Calculated properties

With PBEsol0, we obtain for Na2PtO3 (No. 70) a calculated largest spacing between adjacent energy levels near the Fermi level of 3.842 eV and a calculated energy separation between the highest filled and lowest empty states of 3.842 eV.